Simulation summary

When an α2-Ti$_{3}$Al(0001)/trigonal ZrSe$_{2}$(0001) stack is calculated with r²SCAN+rVV10, the shortest distance across is 2.47 Å and the interface dipole is -0.90 eV.

When a tetragonal Ti$_{5}$Se$_{4}$(110)/InSe(0001) [P6$_{3}$/mmc] stack is calculated with r²SCAN+rVV10 (remark: this method failed a lab check: work of separation), the work of separation is 0.36 J/m².

We ran r²SCAN+rVV10 with HSE06 band edges on monoclinic MoO$_{2}$(010) deposited on orthorhombic BeSiN$_{2}$(100) (remark: this method failed a lab check: a barrier's change between two metals on one substrate) and found that its electron barrier is 4.78 eV and its hole barrier is 1.73 eV.

When the crystalline Ta$_{3}$W/amorphous HfO$_{2}$ interface is calculated with r2SCAN (remark: a learned potential made the glass; this method failed its lab check), the effective work function is 3.849 eV.

When cubic ZrMo$_{2}$(110) deposited on rhombohedral RbHoSe$_{2}$(10$\bar{1}$4) is calculated with r²SCAN+rVV10 with HSE06 band edges (remark: this method failed a lab check: a barrier's change between two metals on one substrate; 4f levels left out), the electron barrier is 0.51 eV and the hole barrier is 2.05 eV.

We ran HSE06 on Al replacing Ga or In at the interface of In$_{0.5}$Ga$_{0.5}$As grown on InP(001) (1.43·10¹⁴ at./cm²) and found that its segregation energy (from the interior of InP) is -0.02 eV, its segregation energy (from the interior of In0.5Ga0.5As) is -0.16 eV, its partition energy (inside In0.5Ga0.5As less inside InP) is 0.13 eV and its shift of the band offsets (In0.5Ga0.5As less InP) is 0.01 eV.

When ε-TaN-structured TaN(11$\bar{2}$0) with a Tl(0001) overlayer is calculated with r²SCAN+rVV10, the work of separation is 1.02 J/m², the work of adhesion (at most twice the metal's surface energy) is 0.94 J/m², the contact angle is 0 degrees and the spacing is 2.55 Å.

We ran r²SCAN+rVV10 on an α-Pt$_{2}$Si(112)/tetragonal Bi$_{2}$O$_{2}$Se(103) stack (remark: this method failed a lab check: work of separation) and found that its work of separation is 1.29 J/m².